DFT results

Formula & Symmetry & System & Theory & Remark & Result \\
\hline
(10$\bar{2}$) InNb$_3$O$_9$ surface & P2$_1$ & 2 O termination above 2 O and O & r2SCAN & - & occupied surface-state energy relative to the VBM 0.69 eV; direction-averaged surface stress (tensile positive) 0.7 N/m \\
(310) Ba$_4$B$_2$ON$_4$ surface & Cmce & N termination above Ba & r2SCAN & - & occupied surface-state energy relative to the VBM 0.12 eV; bulk CBM minus lowest unoccupied surface-state energy 1.53 eV; direction-averaged surface stress (tensile positive) 0.2 N/m \\
(11$\bar{2}$0) Sr$_6$YGa(BO$_3$)$_6$ surface & R$\bar{3}$ & SrO termination above Sr & r2SCAN & - & occupied surface-state energy relative to the VBM 0.42 eV; direction-averaged surface stress (tensile positive) 0.5 N/m \\
(110) double perovskite Ba$_2$TmNbO$_6$ surface & - & 2 O termination above Ba$_2$TmNbO$_2$ & r2SCAN & 4f levels left out & occupied surface-state energy relative to the VBM 0.43 eV; direction-averaged surface stress (tensile positive) -0.1 N/m \\